DFT results

[learned potential, on a structure that it relaxed and DFT didn't] Fe4 Mn1 Si3(001) slab (Amm2), slab: large: MLIP adsorption energy of O (MLIP-relaxed structure, no DFT relaxation) = -0.70 eV
[learned potential, on a structure that it relaxed and DFT didn't] Nb4GaB (Cmcm), (010) surface, slab: large: MLIP adsorption energy of O (MLIP-relaxed structure, no DFT relaxation) = -2.446 eV
[learned potential, on a structure that it relaxed and DFT didn't] tetragonal Ru2Ge3(112) slab: MLIP adsorption energy of O (MLIP-relaxed structure, no DFT relaxation) = 0.35 eV, MLIP adsorption energy of S (MLIP-relaxed structure, no DFT relaxation) = -1.60 eV, ΔE_O* − ΔE_S* (ML potential, geometry relaxed by the same potential and not by DFT) = 1.944 eV
[learned potential, on a structure that it relaxed and DFT didn't] Au5 In1 Pr3(102) slab (Amm2), slab: large: MLIP adsorption energy of O (MLIP-relaxed structure, no DFT relaxation) = -2.13 eV
[learned potential, on a structure that it relaxed and DFT didn't] Fe2Co3Si (P-3m1), (0001) surface, slab: large: MLIP adsorption energy of O (MLIP-relaxed structure, no DFT relaxation) = -0.35 eV
[learned potential, on a structure that it relaxed and DFT didn't] Hg1 Se3 Zn2(010) slab (Cc): MLIP adsorption energy of O (MLIP-relaxed structure, no DFT relaxation) = 2.20 eV, MLIP adsorption energy of S (MLIP-relaxed structure, no DFT relaxation) = 0.78 eV, ΔE_O* − ΔE_S* (ML potential, geometry relaxed by the same potential and not by DFT) = 1.427 eV
[learned potential, on a structure that it relaxed and DFT didn't] In1 La1 Pt1(11-21) slab (P-62m), slab: large: MLIP adsorption energy of O (MLIP-relaxed structure, no DFT relaxation) = -1.88 eV
[learned potential, on a structure that it relaxed and DFT didn't] ScInTe3 (Cmc21), (010) surface: MLIP adsorption energy of O (MLIP-relaxed structure, no DFT relaxation) = 0.70 eV, MLIP adsorption energy of S (MLIP-relaxed structure, no DFT relaxation) = 1.02 eV, ΔE_O* − ΔE_S* (ML potential, geometry relaxed by the same potential and not by DFT) = -0.323 eV
[learned potential, on a structure that it relaxed and DFT didn't] Ge1 Ni2 Sc1(11-20) slab (P63/mmc): MLIP adsorption energy of O (MLIP-relaxed structure, no DFT relaxation) = -1.629 eV
[learned potential, on a structure that it relaxed and DFT didn't] PdSiSe3 (C2/m), (20-1) surface, slab: large: MLIP adsorption energy of O (MLIP-relaxed structure, no DFT relaxation) = 1.57 eV, E_ads of CO (MLIP energy and geometry, no DFT relaxation) = -0.12 eV, MLIP adsorption energy of O relative to that of CO (MLIP-relaxed structure, no DFT relaxation) = 1.69 eV
[learned potential, on a structure that it relaxed and DFT didn't] tetragonal spinel magnesium manganite(001) slab: MLIP adsorption energy of O (MLIP-relaxed structure, no DFT relaxation) = 3.16 eV, MLIP adsorption energy of Cl (MLIP-relaxed structure, no DFT relaxation) = 0.40 eV, ΔE_O* − ΔE_Cl* (ML potential, geometry relaxed by the same potential and not by DFT) = 2.77 eV